Calculated properties

With PBEsol, we obtain for neutral v_Pt in tetragonal Cu2PtFe [P4mm] (calculated in a cell of 32 atoms) a mean density of states in a window of roughly ±0.4 eV centred on EF of 0.693 states/eV per atom, a DOS spin polarization near EF of -38.58 %, a net spin magnetic moment per cell of 23.55 Bohr magnetons and a maximum spin magnetic moment on a single atom of 2.751 Bohr magnetons. With r2SCAN+SOC, we obtain for cubic PtRhScMg [F-43m] (remark: doubtful: it includes the strain energy of another functional's geometry) a formation energy per atom of -1.00 eV per atom. With HSE06, we obtain for a neutral Zn-on-Sn antisite in Zn2SnSe4 [P-42m] (28-atom cell) a computed maximum gap around the Fermi energy of 1.448 eV and a computed E_LUMO − E_HOMO of 0.000 eV. With PBEsol, we obtain for Zr_Sc in tetragonal ScSrSb [I4/mmm] (1-in-10 replacement) (remark: doubtful: the cells may be in different spin or electronic states, so their differences needn't come from the stated change) a ΔE_sub of 0.38 eV. With BEEF-vdW, we obtain for a (1 1 0) slab of tetragonal Al5NiPd4 [P4/mmm] (6.3-Å-thick slab) a workfunction of 4.89 eV. With r²SCAN, we obtain for a (11-20) slab of hexagonal BiSnCs [P63mc] (9.2-Å-thick slab) an EA of 2.85 eV. Calculations on the (010) surface of NiAu5In4 [C2/m] (8.0 Å film) with PBEsol yield a workfunction of 4.37 eV. Calculations on tetragonal Zn3AuAgRh [I4/mmm] with PBEsol yield a polycrystalline P-wave velocity of 4.185 km/s, a polycrystalline shear wave velocity of 1.938 km/s and a θD from the mean sound velocity of 266.4 K. Calculations on the (010) surface of LaYFe2CGe2 [Cm] (4.0 Å film) with r²SCAN yield a workfunction of 3.69 eV. Calculations on Pd_Ir in rutile-type IrO2 (1-in-8 replacement) with HSE06 yield a mean density of states in a window of roughly ±0.4 eV centred on EF of 0.343 states/eV per atom. Calculations on Pb substituting for Ru in CsCl-type RuSi [Pm-3m] (1 in 16) with r²SCAN yield a mean density of states in a window of roughly ±0.4 eV centred on EF of 0.299 states/eV per atom. Calculations on neutral Al_Mg in a sheet of Al2Mg2S2Se3 (calculated in a cell of 36 atoms) with r²SCAN yield a workfunction of 2.99 eV.